{"compound": "Ir2Cu3Ge2", "space_group": "Ibam", "method": "r²SCAN", "volume [Å³ per atom]": 13.3}
{"compound": "Si₃₄B₂C₃₅O", "space_group": "Pmm2", "method": "derived from HSE06, and from the study of doping limits (r2SCAN, against HSE06's band edges)", "span between the two doping limits [eV]": 0.81}
{"compound": "Ga₂BeO₄", "space_group": "Pnma", "method": "r2SCAN+rVV10", "density [g/cm³]": 5.63, "energy above competing phases [meV/atom]": 1, "cohesive energy [eV/atom]": 5.45}
{"compound": "praseodymium titanate", "space_group": "Fd3̄m", "method": "HSE06", "density [g/cm³]": 5.87, "energy above competing phases [meV/atom]": 55}
{"compound": "Y7InN7", "space_group": "P4/nmm", "method": "r²SCAN", "formation energy [eV per atom]": -1.79}
{"compound": "Ba2Sc2O5", "space_group": "Pbam", "system": "(010) surface", "method": "r²SCAN", "surface energy [J/m²]": 0.78}
{"compound": "Nb₄O₁₁", "space_group": "P1", "method": "r²SCAN", "volume [Å³ per atom]": 11.8}
{"compound": "Ta2CP", "space_group": "P63/mmc", "system": "(10-10) surface", "method": "r²SCAN", "surface energy [J/m²]": 1.98}
{"compound": "GaScO₃", "space_group": "C2/m", "method": "r²SCAN", "bulk modulus [GPa]": 160}
{"compound": "La2CoSi", "space_group": "R3m", "method": "r2SCAN+rVV10", "formation energy [eV per atom]": -0.41}
{"compound": "Li₂BaO₄", "space_group": "C2/c", "method": "HSE06", "calculated least direct gap [eV]": 4.77, "calculated band gap with spin-orbit coupling [eV]": 4.77, "density [g/cm³]": 4.13, "energy above competing phases [meV/atom]": 74}
{"compound": "Ni₁₆Dy₆Si₇", "space_group": "Fm3̄m", "system": "H interstitial (Hᵢ)", "method": "r²SCAN", "remark": "4f moments left out", "binding energy of one added H atom [eV]": 0.52, "volume that one added H atom takes up [Å³]": 2.0, "change of the cell's net moment with one H atom added [μB]": 0.00}
{"compound": "Zr₃Ge₂C₂", "space_group": "R3̄m", "method": "PBEsol", "density [g/cm³]": 6.61, "energy above competing phases [meV/atom]": 126, "states at Fermi level [per eV per atom]": 0.23}
{"compound": "Au₃Ag₂Ti₄C₃", "space_group": "P6₃/mmc", "method": "PBEsol", "formation energy [eV per atom]": -0.57}
{"compound": "IrAlCl₆", "space_group": "C2", "method": "DD-r2SCANH with spin-orbit coupling", "excess of the least direct gap over the band gap by DD-r2SCANH [eV]": 0.03}
{"compound": "BiYO₄", "space_group": "C2/c", "method": "HSE06+D3", "magnetic moment [μB per atom]": 0.00}
{"compound": "Re₂TiNi₂TeO₁₄", "space_group": "R3", "system": "(0001) face", "method": "HSE06, as a correction to r2SCAN+U+rVV10", "ionisation energy by HSE06 [eV]": 9.67, "electron affinity by HSE06 at the most stable face [eV]": 5.81}
{"compound": "lithium nitride", "space_group": "P6₃/m", "method": "HSE06", "calculated band gap [eV]": 0.29, "lab value": "Li3N (P6/mmm): band gap = 2.2 eV (300 K)"}
{"compound": "skutterudite Co₂Ge₃S₃", "method": "r²SCAN", "volume [Å³ per atom]": 16.0}
{"compound": "VCa₃O₄", "space_group": "I4/mmm", "method": "r2SCAN+U", "shear modulus [GPa]": 87, "Young's modulus [GPa]": 212}
{"compound": "OsHfBa₂O₆", "space_group": "Fm3̄m", "method": "PBEsol", "density [g/cm³]": 9.11, "states at Fermi level [per eV per atom]": 0.21}
{"compound": "AlCa₃Li₄PN₆", "space_group": "P2/m", "method": "r²SCAN", "density [g/cm³]": 2.80, "energy above competing phases [meV/atom]": 53, "cohesive energy [eV/atom]": 4.26}
{"compound": "Y23AgAl8O48", "space_group": "P1", "method": "HSE06", "calculated band gap [eV]": 2.11}
{"compound": "ordered CuSe₀.₅S₀.₅", "space_group": "I4̄2d", "method": "r²SCAN", "volume [Å³ per atom]": 18.6}